{"formula": "monoclinic AuAsO4", "sg": "C2/c", "xc": "PET-OMAD-S (machine-learned potential)", "remark": "doubtful: it relaxed to a cell whose proportions differ from the given one's by over 8%", "bulk modulus B [GPa]": 26}
{"formula": "orthorhombic TiCu", "sg": "Pmma", "xc": "DFT (PBEsol)", "bulk modulus B [GPa]": 141}
{"formula": "Mg2ScZrAu2Ag2", "sg": "P-4m2", "xc": "DFT (PBEsol)", "bulk modulus B [GPa]": 105}
{"formula": "rhombohedral Mn3Co4Zn", "sg": "R-3m", "xc": "MACE-MPA-0 (machine-learned potential)", "bulk modulus B [GPa]": 164}
{"formula": "orthorhombic TaTi2Ni6Al3", "sg": "Immm", "xc": "MACE-MPA-0 (machine-learned potential)", "bulk modulus B [GPa]": 167}
{"formula": "trigonal CsKPbF6", "sg": "P312", "xc": "DFT (PBEsol)", "bulk modulus B [GPa]": 16}
{"formula": "orthorhombic Zr3MoN4", "sg": "Pmm2", "xc": "DFT (PBEsol)", "bulk modulus B [GPa]": 285}
{"formula": "V10CoNi", "sg": "C2/m", "xc": "MACE-MPA-0 (machine-learned potential)", "bulk modulus B [GPa]": 194}
{"formula": "trigonal LiBiCl6", "sg": "P312", "xc": "DFT (PBEsol)", "bulk modulus B [GPa]": 16}
{"formula": "tetragonal Cu8Ag", "sg": "I4/mmm", "xc": "GFN1-xTB (tight binding)", "bulk modulus B [GPa]": 80}
{"formula": "monoclinic Sn2GeSi5", "sg": "Pm", "xc": "PET-MAD-S 1.6 (machine-learned potential)", "bulk modulus B [GPa]": 68}
{"formula": "cubic Zn4SnGeO8", "sg": "F-43m", "xc": "DFT (PBEsol)", "bulk modulus B [GPa]": 173}
{"formula": "rhombohedral LaPtCuGa", "sg": "R3m", "xc": "DFT (PBEsol)", "bulk modulus B [GPa]": 90}
{"formula": "tetragonal LaLuCu2O2S2", "sg": "P4mm", "xc": "DFT (PBEsol)", "bulk modulus B [GPa]": 99}
{"formula": "trigonal Sc2O2S", "sg": "P-3m1", "xc": "PET-OMat-S+D3(BJ) (machine-learned potential)", "bulk modulus B [GPa]": 142}
{"formula": "Y3Sb2Te", "sg": "P-3m1", "xc": "DFT (r2SCAN)", "bulk modulus B [GPa]": 63}
{"formula": "YBiO4", "sg": "P2/c", "xc": "PET-OMat-S+D3(BJ) (machine-learned potential)", "bulk modulus B [GPa]": 118}
{"formula": "Na2Al2S3Se", "sg": "C2", "xc": "DFT (PBEsol)", "bulk modulus B [GPa]": 34}
{"formula": "tetragonal Mg3Sc4Al", "sg": "P4/mmm", "xc": "MACE-MPA-0 (machine-learned potential)", "bulk modulus B [GPa]": 57}
{"formula": "trigonal YAlSi2", "sg": "P-3m1", "xc": "DFT (PBEsol)", "bulk modulus B [GPa]": 87}
{"formula": "monoclinic Sn7Ge6Pb2Si", "sg": "Pm", "xc": "SevenNet-l3i5 (machine-learned potential)", "bulk modulus B [GPa]": 47}
{"formula": "monoclinic NaAsS2", "sg": "Pm", "xc": "DFT (PBEsol)", "bulk modulus B [GPa]": 27}
{"formula": "tetragonal Ta2NbIr", "sg": "P4/mmm", "xc": "DFT (PBEsol)", "bulk modulus B [GPa]": 248}
{"formula": "hexagonal CuAgAl2O4", "sg": "P-6m2", "case": "1/1 SL", "xc": "PET-OMat-S (machine-learned potential)", "bulk modulus B [GPa]": 156}